First-principles data

Within r2SCAN, Ca₅Al₂P₆ (Pbam, orthorhombic) is found to have a calculated smallest direct band-gap energy E_g,dir of 0.81 eV.
K₂Cu₃RhF₁₂ (C2, monoclinic) was studied in r2SCAN, where its formation enthalpy equals -2.11 eV atom⁻¹.
BaHoAgSe₃ (Cmcm, orthorhombic) was studied in r2SCAN+rVV10, where its effective mass of holes in the a direction equals 0.36 mₑ, its hole effective mass along c equals 0.92 mₑ and its b-axis hole effective mass equals 1.1 mₑ.
SrPF (Cmcm, orthorhombic) was studied in r2SCAN (remark: metallic, and in good metals electrons carry most of the heat), where its Pugh ratio (K/G) equals 1.75, its longitudinal sound velocity equals 5.18 km s⁻¹, its sound velocity v_T (shear mode) equals 2.95 km s⁻¹, its mean sound velocity v_m equals 3.28 km s⁻¹, its Θ_D equals 364 K and its minimum lattice thermal conductivity equals 0.86 W/(m K).
TiPdZn (P3̄m1, trigonal) was studied in r2SCAN (remark: metallic, and in good metals electrons carry most of the heat), where its Pugh ratio (K/G) equals 3.44, its longitudinal sound velocity equals 5.04 km s⁻¹, its sound velocity v_T (shear mode) equals 2.31 km s⁻¹, its mean sound velocity v_m equals 2.60 km s⁻¹, its Θ_D equals 314 K and its minimum lattice thermal conductivity equals 0.88 W/(m K).
Fe₂CoAl₂B₂ (Cmmm, orthorhombic) was studied in r2SCAN, where its magnetization M equals 0.00 Bohr magnetons per atom.
K₂PuI₄Br₂ (C2/m, monoclinic) was studied in r2SCAN+rVV10, where its electron DOS effective mass equals 15 mₑ, its 300 K effective density of conduction-band states N_C equals 1.5e+21 per cm³, its gap to the next-higher conduction band in the same spin channel equals 0.22 eV, its effective mass of holes equals 1.2 mₑ, its density-of-states mass m_d* for holes equals 2.1 mₑ and its effective DOS N_v (T = 300 K) equals 7.6e+19 per cm³.
Hf₂FePd (P4/mmm, tetragonal) was studied in r2SCAN, where its maximum sphere-projected spin moment equals 1.79 μB.